orthorhombic Ti$_{4}$YN$_{5}$ (space group Immm) | r2SCAN meta-GGA | bulk modulus: 255 GPa